Computed values

crystal, space group, system, theory, remark, result, expt.
monoclinic Fe3Ni6Ga, P2_1/m, -, r2SCAN meta-GGA, -, surface energy of the lowest termination of the easiest face 1.76 J/m²; work function of the lowest termination of the easiest face 4.30 eV, -
SrAg6Ge2, P4/mmm, -, r2SCAN meta-GGA, -, volume 19.7 Å³/atom, -
tetragonal Zr5MoZn4, P4/mmm, -, r2SCAN meta-GGA, -, shear modulus 46 GPa; Young's modulus 123 GPa, -
rhombohedral Sb2SiTe4, R-3m, -, HSE06+D3, -, calculated band gap 0.00 eV, -
hexagonal Ta2CrB6, P6/mmm, -, r2SCAN+rVV10, -, bulk modulus 278 GPa, -
AuCd8Zn7Sn16Sb32, P-4, -, r2SCAN+rVV10, -, density 5.83 g/cm³; energy above competing phases 16 meV/atom; cohesive energy 2.73 eV/atom; states at Fermi level 0.15 per eV per atom, -
α-quartz-type GaAsO4, -, neutral O vacancy defect, HSE06 hybrid DFT, -, change of the net moment by a vacancy 0.00 μB, -
Ca6RuO8, Fm-3m, -, r2SCAN meta-GGA, -, volume 14.0 Å³/atom, -
triclinic Sr8Zr7RuO24(1-10) surface, P-1, -, r2SCAN meta-GGA, -, surface energy 1.36 J/m2, -
trigonal Bi2Sn5S8, P-3m1, -, HSE06+D3, -, calculated band gap 0.07 eV, -
monoclinic Ca2Nb2O7, P2_1, -, HSE06 hybrid DFT, -, calculated least direct gap 4.70 eV; density 4.49 g/cm³; energy above competing phases -20 meV/atom, density = 4.39 g/cm³
trigonal Nb2C(01-11) surface, P-3m1, -, r2SCAN meta-GGA, "on (01−11), with the saddle 0.65 eV below the gas", barrier to splitting gaseous H2O in r2SCAN 0.00 eV, -
trigonal BaMgO2, P3_121, Cl interstitial, "the study of a defect (r2SCAN, against HSE06's band edges, with one trapped carrier's self-interaction removed)", -, "defect's formation energy in mid-gap, under the growth that favours it 1.75 eV; mid-gap cost of interstitial Cl from its element -0.62 eV", -
monoclinic RbNbSBr4, C2, -, r2SCAN meta-GGA, -, electronic permittivity by r2SCAN 3.86, -
monoclinic TiNb6Mo3, C2/m, -, r2SCAN meta-GGA, -, density 8.71 g/cm³; energy above competing phases 29 meV/atom; cohesive energy 6.08 eV/atom; states at Fermi level 1.06 per eV per atom, -
orthorhombic Ca3Ga2O6, Pmc2_1, -, r2SCAN meta-GGA, -, formation energy -2.66 eV/atom, -